Crystal & Symmetry & Theory & Absorption of a small sphere in water (400 to 700 nm) [μm²/μm³] & Absorption of a small sphere in water (700 to 1350 nm) [μm²/μm³] \\
\hline
LaScMgSn2 & I-4m2 & r2SCAN & 16 & 5.2 \\
Y3In2Al & P4/mmm & r2SCAN & 13 & 3.5 \\
YCoNiSi2 & I-4m2 & r2SCAN & 19 & 7.6 \\
CuHfZrS4 & Imma & r2SCAN & 15 & 8.5 \\
Ir2Cu3Zn3 & Pmmm & r2SCAN & 18 & 5.2 \\
Zr2CrNi9 & P4/mmm & r2SCAN & 8.5 & 2.3 \\
Mg2Ni5Si4 & Fmmm & r2SCAN & 18 & 6.0 \\
ZrIrPdZn & I-4m2 & r2SCAN & 13 & 4.7 \\
TiTaMoGa & P4mm & r2SCAN & 8.8 & 3.4 \\
CaRhPdIn & F-43m & r2SCAN & 23 & 6.9 \\
Ac2H5 & I4_1/amd & r2SCAN & 15 & 8.0 \\
Rh6SiB2 & Immm & r2SCAN & 12 & 4.3 \\